{"compound": "monoclinic Hf5Fe", "space_group": "C2/m", "system": "+0.5% strain applied along the [001] axis", "method": "OFR2", "density of states within about 0.2 eV of the Fermi level [states/eV per atom]": 1.048}
{"compound": "cubic Cu3AsS4", "space_group": "P-43m", "system": "(001) in-plane biaxial strain of -2.4%", "method": "PBEsol", "density of states within about 0.2 eV of the Fermi level [states/eV per atom]": 0.295, "energy relative to the unstrained cell [meV/atom]": 5.599, "mean in-plane stress, positive in tension [GPa]": -2.112}
{"compound": "Zn4Sn3SiP8", "space_group": "C2", "method": "PET-MAD-S 1.6 (machine-learned potential)", "volume [Å³/atom]": 21.7}
{"compound": "triclinic C12H16Cl2CuN4O8", "space_group": "P-1", "method": "LDA", "net moment [μB/atom]": 0.00}